Computed values

## MnIr3 (space group Pmmn)
r2SCAN results
modulus of elasticity in shear: 131 GPa
E: 340 GPa
lateral contraction ratio ν: 0.30
mass density: 18.8 g cm⁻³
incompressibility K: 279 GPa
universal anisotropic index: 0.22

## InOCl (indium oxychloride) (space group Pmmn)
r2SCAN+rVV10 results
elastic stiffness C44: 11.8 GPa
elastic stiffness C55: 16.0 GPa
elastic stiffness C66: 48.4 GPa

## Ti4Pt2Ga5 (space group P2/m)
r2SCAN results
formation energy per atom: -0.66 eV atom⁻¹

## Ir3Zn8 (space group C2/m)
r2SCAN results
Im ε_inter at ħω = 0.5 eV: 43
Im ε_inter at ħω = 0.75 eV: 27
Im ε_inter at ħω = 1 eV: 22
Im ε_inter at ħω = 1.25 eV: 21
Im ε_inter at ħω = 1.5 eV: 18
Im ε_inter at ħω = 2 eV: 18

## Ta7Nb9 (space group Pm-3m)
r2SCAN results
free-carrier plasma energy without interband screening: 8.29 eV
ħω of the lowest plasmon: 11.24 eV
−ε1/ε2 at 633 nm: 0.25
solar absorptance of an opaque sample: 31 %
visible light transmission (VLT) through a 10 nm film: 32 %
interband ε2 averaged over 800–2500 nm: 7.9

## CuAl5Te8 (space group F-43m)
r2SCAN shifted to the HSE06 gap + SOC results
α at 589 nm (direct transitions only): 5.4 per μm
ideal solar cell efficiency for a 0.5 μm thick absorber with direct absorption only: 19.6 %

## TlLa(CO3)2 (space group C2/c)
r2SCAN results
mh* (20° from c*): 1.7 m_0
effective mass of holes in the b direction: 9.1 m_0
hole effective mass at 20 degrees from the crystallographic a direction: 11 m_0

## Rh5Ge2Si (space group Pbam)
r2SCAN results
free-carrier plasma energy without interband screening: 2.71 eV
lowest principal unscreened plasma frequency: 2.18 eV
ħω of the lowest plasmon: 20.86 eV
solar absorptance of an opaque sample: 43 %
visible light transmission (VLT) through a 10 nm film: 20 %
spectral width of the hyperbolic regime: 0.00 eV

## Rb5InPb8 (space group R-3m)
r2SCAN results
slope of Eg versus pressure: -214 meV/GPa
theoretical volume deformation potential of the band gap aV: 2.88 eV
theoretical change in the smallest direct energy gap per unit volumetric strain: 3.09 eV
incompressibility K: 13.5 GPa

## RhPdBi2 (space group P-3m1)
r2SCAN results
spectral width of the hyperbolic regime: 0.00 eV
interband ε2 averaged over 800–2500 nm: 42

## Ba3Rh2Zn4 (space group C2/m)
r2SCAN results
V/N: 26.0 Å^3/atom

## roubaultite (Cu2U3O8(CO3)2(OH)2·4H2O)
r2SCAN+U+rVV10 results
H 1s orbital occupancy per atom: 0.3
mean energy of the filled hydrogen 1s states measured from the valence band edge: -7.05 eV
C 2p orbital occupancy per atom: 1.4
mean energy of the filled carbon 2p states measured from the valence band edge: -6.24 eV
O 2p orbital occupancy per atom: 4.7
mean energy of the filled oxygen 2p states measured from the valence band edge: -3.14 eV